Calculated properties

[DFT-r2SCAN] rhombohedral Ti₄C₃O in R3̄m, #166, (112̄0) face, 7.6 Å thick layer: mean nearest-neighbor separation = 2.044 Å, z_max − z_min of the slab's atomic positions = 6.158 Å, shortest interatomic distance d_min = 1.977 Å